Computed values

Task: estimate the r2SCAN+U result for Mg4FeO5 in P-1.
Answer: energy separation to the next valence band of the same spin 0.03 eV